First-principles data

Ac$_4$RhIr$_2$ (C2/m) by DFT-r2SCAN → colour CIELAB (L*) 74, colour CIELAB (a*) -1, colour CIELAB (b*) 0.00, colour CIELAB (C*) 1
La$_4$MgAg (P4/mmm) by DFT-r2SCAN → colour CIELAB (L*) 84, colour CIELAB (a*) -1, colour CIELAB (b*) 3, colour CIELAB (C*) 3
TaCuGaAl (Pmmm) by DFT-r2SCAN → colour CIELAB (L*) 74, colour CIELAB (a*) 0.00, colour CIELAB (b*) 0.00, colour CIELAB (C*) 0.00
Ca$_6$Au$_5$Ge (Cmmm) by DFT-r2SCAN → colour CIELAB (L*) 83, colour CIELAB (a*) 3, colour CIELAB (b*) 19, colour CIELAB (C*) 19
CaZr$_2$S$_4$ (Cmcm) by DFT-r2SCAN → colour CIELAB (L*) 57, colour CIELAB (a*) 2, colour CIELAB (b*) 4, colour CIELAB (C*) 4
Zr$_4$GaC$_3$ (P6$_3$/mmc) by DFT-r2SCAN → colour CIELAB (L*) 74, colour CIELAB (a*) -1, colour CIELAB (b*) 4, colour CIELAB (C*) 4
CaMgZn (Pbcm) by DFT-r2SCAN → colour CIELAB (L*) 90, colour CIELAB (a*) -1, colour CIELAB (b*) 1, colour CIELAB (C*) 2
LuH3 (P-3c1) by DFT-r2SCAN → colour CIELAB (L*) 60, colour CIELAB (a*) 1, colour CIELAB (b*) -5, colour CIELAB (C*) 5
ScTi$_2$ZnC (P4/mmm) by DFT-r2SCAN → colour CIELAB (L*) 76, colour CIELAB (a*) 0.00, colour CIELAB (b*) -1, colour CIELAB (C*) 1
Pd$_2$CuBi (Fm$\bar{3}$m) by DFT-r2SCAN → colour CIELAB (L*) 73, colour CIELAB (a*) -3, colour CIELAB (b*) -11, colour CIELAB (C*) 11
Zr2CBi (P63/mmc) by DFT-r2SCAN → colour CIELAB (L*) 77, colour CIELAB (a*) -4, colour CIELAB (b*) 7, colour CIELAB (C*) 8
Ga3AsTe3 (Cm) by r2SCAN+rVV10 → colour CIELAB (L*) 68, colour CIELAB (a*) -1, colour CIELAB (b*) -1, colour CIELAB (C*) 1